Calculated properties

[r2SCAN+rVV10] BaPuCl6 in R-3: abs(m_spin) on Pu (SOC) = 3.67 Bohr magnetons, net spin magnetic moment including spin–orbit interaction = 3.84 μB per formula unit
[DFT (r2SCAN)] Sc8Te in I4/mmm: abs(m_spin) on Sc (SOC) = 0.30 Bohr magnetons, net spin magnetic moment including spin–orbit interaction = 0.28 μB per formula unit
[DFT (r2SCAN)] ZrFe4Pt in F-43m: abs(m_spin) on Zr (SOC) = 0.47 Bohr magnetons, abs(m_spin) on Fe (SOC) = 2.69 Bohr magnetons, abs(m_spin) on Pt (SOC) = 0.36 Bohr magnetons, net spin magnetic moment including spin–orbit interaction = 9.94 μB per formula unit
[DFT (r2SCAN)] RbYbS2O8 in P2/c: abs(m_spin) on Yb (SOC) = 0.85 Bohr magnetons, net spin magnetic moment including spin–orbit interaction = 0.92 μB per formula unit